DFT results

At the DFT-r2SCAN level, the H_i defect in amorphous In-Ga-Sn-Zn oxide (In:Ga:Sn:Zn = 2:1:1:2) (charge -1, with H bonded to In at 1.83 Å, In at 1.99 Å, and 2.44 Å from the nearest O) (remark: a learned potential made the glass; this method's wavenumbers just missed their lab check) shows a highest harmonic wavenumber of H of 1511 cm-1 and a Bader charge of H of -0.44 e.
According to DFT-r2SCAN, interstitial hydrogen in amorphous indium antimony oxide (In:Sb = 5:1) (charge -1, with H bonded to In at 1.86 Å, and 2.64 Å from the nearest O) (remark: a learned potential made the glass; this method's wavenumbers just missed their lab check) has a highest harmonic wavenumber of H of 1285 cm-1 and a Bader charge of H of -0.47 e.
At the DFT-r2SCAN level, interstitial hydrogen in amorphous indium tin oxide (In:Sn = 5:1) (charge -1, with H bonded to In at 1.92 Å, In at 1.96 Å, and 2.26 Å from the nearest O) (remark: a learned potential made the glass; this method's wavenumbers just missed their lab check) shows a highest harmonic wavenumber of H of 1240 cm-1 and a Bader charge of H of -0.42 e.
According to DFT-r2SCAN, a-SnO2 with interstitial H (charge -1, with H bonded to Sn at 1.72 Å, Sn at 2.00 Å, and 2.21 Å from the nearest O) (remark: a learned potential made the glass; this method's wavenumbers just missed their lab check) has a highest harmonic wavenumber of H of 1972 cm-1 and a Bader charge of H of -0.41 e.
According to DFT-r2SCAN, interstitial hydrogen in amorphous indium tungsten oxide (In:W = 5:1) (charge -1, with H bonded to In at 1.96 Å, In at 2.04 Å, and 2.68 Å from the nearest O) (remark: a learned potential made the glass; this method's wavenumbers just missed their lab check) has a highest harmonic wavenumber of H of 1208 cm-1 and a Bader charge of H of -0.44 e.
At the DFT-r2SCAN level, H interstitial in amorphous In-Al-Zn-O (In:Al:Zn = 3:1:2) (charge -1, with H bonded to Zn at 1.70 Å, In at 1.96 Å, and 2.59 Å from the nearest O) (remark: a learned potential made the glass; this method's wavenumbers just missed their lab check) shows a highest harmonic wavenumber of H of 1353 cm-1 and a Bader charge of H of -0.46 e.
At the DFT-r2SCAN level, an O vacancy holding one H in amorphous In-Ti oxide (In:Ti = 5:1) (charge +1, with H bonded to In at 1.86 Å, In at 1.93 Å, In at 2.43 Å, and 2.45 Å from the nearest O) (remark: a learned potential made the glass; this method's wavenumbers just missed their lab check) shows a highest harmonic wavenumber of H of 1547 cm-1 and a Bader charge of H of -0.46 e.
According to DFT-r2SCAN, H interstitial in amorphous In-Ga-Mg-O (In:Ga:Mg = 1:1:1) (charge -1, with H bonded to In at 1.74 Å, Mg at 2.02 Å, and 2.45 Å from the nearest O) (remark: a learned potential made the glass; this method's wavenumbers just missed their lab check) has a highest harmonic wavenumber of H of 1863 cm-1 and a Bader charge of H of -0.48 e.